Simulation summary

a Rh adatom on Ag(111) was studied in r2SCAN+rVV10, where its shortest adatom–Ag bond length at the saddle point of the hop with the lowest activation energy equals 2.59 Å, its saddle-point height over the outermost atom of the clean surface, lowest-energy hopping path equals 1.94 Å, its atoms-in-molecules (AIM) charge at the saddle point of the minimum-barrier hop equals -0.05 e and its absolute Hirshfeld spin moment of the adatom at the saddle point of the easiest hop equals 1.31 μ_B.